Computed values

amorphous SiO2 surface with 4.1 OH groups per nm², band of the Si-O stretch of OH bonded to Si (the higher in wavenumber of 2 such; one mode per cell) at the reacting site before the step O-H* + O-HfI3* → (O)2HfI2* + HI (earlier: HfI4 binds at O-H and loses I as HI), 1.5 nm² cell by rev-vdW-DF2 (remark: one small patch, and a learned potential made the glass) → mean length of the stretching bonds 1.604 Å